DFT results

Within DFT-HSE06, a V_Se^{0} center (site 4 of 8) in a sheet of Zr2TaSnSe8 (36-site supercell) is found to have a density of states within about 0.4 eV of the Fermi level of 0.152 states/eV per atom.